AlGa3Sb4 (P-43m)
functional: DFT-PBEsol
density: 5.225 g/cm³
mean distance to the nearest neighbour: 2.651 Å
lattice constant a: 6.126 Å
mean distance from Ga to its 4 nearest neighbours: 2.649 Å
mean distance from Al to its 4 nearest neighbours: 2.662 Å